DFT results

formula, symmetry, theory, Debye temperature derived from elastic moduli [K]
Ca1 Cl4 Cs1 Rb1, "I4mm, no. 107", DFT-PBEsol, 167.4
Cd1 Hg2 Mg1 S4, "P3m1, no. 156", DFT-PBEsol, 197.0
CsRbNa2Ti2O6, Amm2, DFT-PBEsol, 314.1
Ge4 Mo1 Si4 W1 Zr2, "C222, no. 21", DFT-PBEsol, 470.4